Calculated properties

According to r2SCAN-L, MgInCu3Ag (R3m) has an electronic DOS in a window of about ±0.2 eV centered on the Fermi energy of 0.422 states/eV per atom.
At the r2SCAN+D3(BJ) level, As1 Cl1 Se1 (R3m, No. 160) (remark: without LO-TO splitting) shows a highest Γ-point phonon frequency of 284 cm-1.